First-principles data

Task: estimate the HSE06 result for ordered Mg$_{0.75}$Zn$_{0.25}$O (P4/mmm).
Answer: calculated electronic band gap 4.5 eV

Task: estimate the TPSS result for Al$_4$Ba (I4/mmm).
Answer: calculated electronic band gap 0.0 eV

Task: estimate the HSE06 result for CaS (calcium monosulfide) (P6$_3$/mmc) (uniaxial strain ε = -0.5% along [11-20]).
Answer: calculated electronic band gap 3.6 eV
Measurements on unstrained CaS (Fm-3m) find a band gap of 4.41 eV.

Task: estimate the HSE06 result for Al$_3$Ga$_4$InN$_8$ (R3m).
Answer: calculated electronic band gap 2.3 eV